First-principles data

Within HSE06 on r²SCAN+rVV10 geometries, bilayer PtS$_{2}$ stacked AbC AcB with one layer rotated in plane by 180° (under -4% biaxial strain, stacking listed bottom to top, anions in uppercase) (remark: not checked against measurements) is found to have a mean electrostatic potential at the upper layer's atoms minus the lower's of 67.4 mV.
Within rev-vdW-DF2 with spin-orbit coupling, an untwisted (0°) InSe bilayer with AbbA BccB interlayer registry (out-of-plane pressure of 0.5 GPa, stacking labeled bottom to top, anions in uppercase) (remark: not checked against measurements) is found to have a mean electrostatic potential at the upper layer's atoms minus the lower's of -11.7 mV.